* CsHO(1 0 0) [Pnma, No. 62], slab thickness = 8.8 Å: WC (remark: doubtful: it includes the strain energy of another functional's geometry) surface energy σ 0.2 J m-2
* Ti2CoNi3Al10 [Amm2, No. 38]: rVV10 calculated VBM–CBM gap 0.0 eV
* CsMo3Te3 [P63/m, No. 176]: SevenNet-l3i5+D3(BJ) (machine-learned potential) wavenumber of the lowest-lying optical phonon at the Brillouin zone centre (negative if imaginary) 38.46 cm⁻¹
* Sc2Te3(0 1 0) [Immm, No. 71], slab thickness = 11.5 Å: DFT (r2SCAN) calculated Eg (direct) 0.919 eV